DFT results

Cl on O's site next to La on Zr's site in monoclinic ZrO2 (P21/c) (charge +1, spin 1/2, on the O site with 3 Zr at a mean 2.09 Å, about C1 symmetry, nucleus: O with 3 Zr at 2.22 to 2.32 Å and 1 Cl at 2.35 Å, with the most spin) was studied in DD-PBE0 on HSE06 geometries (remark: this charge is never the stable one), where its isotropic ¹⁷O hyperfine constant A<sub>iso</sub> equals -46.4 MHz, its ¹⁷O anisotropic hfi parameter (A∥ − a)/2 equals -115 MHz, its ¹⁷O NQCC equals -12.4 MHz and its integrated spin magnetization in the atom's Voronoi volume equals 0.742 electrons.